Simulation summary

1. amorphous In-Zn oxide (In:Zn = 1:1), O atom (bonded to 4 In; 3.37 Å from the defect) at interstitial H (charge -1; as H on metal; nearest metals Zn at 1.6 Å, In at 1.9 Å, Zn at 2.4 Å, Zn at 2.7 Å and In at 2.8 Å): LAK on r2SCAN geometries (remark: such values missed their lab check; a learned potential made the glass; usually not the lowest form at this charge) ¹⁷O quadrupole coupling constant (C_Q) 2.76 MHz